r²SCAN with HSE06 band edges gives N replacing O in silver(I) selenite (Ag2SeO3) (space group P21/c, No. 14) (reduced coordinates (0.31, 0.22, 0.81), position 4e) an unpaired-spin count for q = +1 of 2, an unpaired-spin count for q = 0 of 1 and an unpaired-spin count for q = -1 of 0.00.